Computed values

Ta2AuAl in P4/mmm, #123, (110) surface, 8.1 Å film by BEEF-vdW => specific surface energy 2.09 J/m2
YNi4Sn6 in I-42m, #121, (001) surface, 9.3 Å film by r²SCAN => specific surface energy 0.59 J/m2
Ag2Zn2TeO6 in C2/m, #12, (010) surface, 9.2 Å film by mBEEF (remark: doubtful: it includes the strain energy of another functional's geometry) => specific surface energy 0.54 J/m2
Sc3Ru2PdIn3 in P-62m, #189, (10-10) surface, 19.8 Å film by optB88-vdW (remark: doubtful: it includes the strain energy of another functional's geometry) => specific surface energy 1.35 J/m2
SrFe2ZrO6 in Pmn2_1, #31, (110) surface, 8.8 Å film by optPBE-vdW (remark: not the ground state; doubtful: it includes the strain energy of another functional's geometry) => specific surface energy 1.46 J/m2
TiCuGeSi in P4/nmm, #129, (100) surface, 10.8 Å film by HSE (remark: doubtful: it includes the strain energy of another functional's geometry) => specific surface energy 2.01 J/m2
MoPt in P4/mmm, #123, (101) surface, 4.5 Å film by LDA (VWN) (remark: doubtful: it includes the strain energy of another functional's geometry) => specific surface energy 2.54 J/m2
YMnAu4 in P4/mmm, #123, (110) surface, 10.0 Å film by HSE (remark: doubtful: it includes the strain energy of another functional's geometry) => specific surface energy 0.86 J/m2
Co5Cu in P-6m2, #187, (11-20) surface, 6.2 Å film by HSE (remark: doubtful: it includes the strain energy of another functional's geometry) => specific surface energy 1.52 J/m2
BeZn3Se4 in R3m, #160, (11-20) surface, 7.8 Å film by HSE => specific surface energy 0.32 J/m2
Ti4GaC2As in P-6m2, (11-20) surface, 6.2 Å film by GGA-PBEsol => specific surface energy 2.37 J/m2
Pd2AgGa in P4/mmm, (110) surface, 4.1 Å film by r²SCAN => specific surface energy 1.21 J/m2
MnFe6Al5 in Cmmm, (010) surface, 6.0 Å film by HSE (remark: doubtful: it includes the strain energy of another functional's geometry) => specific surface energy 1.31 J/m2
ε1-Cu3Ge in Pmmn, (100) surface, 8.3 Å film by GGA-PBEsol => specific surface energy 1.14 J/m2
Y3Bi2S in P-3m1, (10-10) surface, 14.6 Å film by r²SCAN => specific surface energy 1.18 J/m2
MoSi2-type Au2Al, (100) surface, 8.3 Å film by EAM (force field) => specific surface energy 1.09 J/m2